CaV2As2O8F2 in No. 5; r2SCAN+U; bulk modulus: 83 GPa
KAuS2O8 in No. 15; r2SCAN+rVV10; bulk modulus: 33 GPa
Mg16TiAl12 in I-43m, no spin; r2SCAN meta-GGA; energy of formation: 0.0 eV per atom
niobium chromium carbide Nb2Cr2C3 in No. 63, (023) slab; r2SCAN meta-GGA; work function: 4.0 eV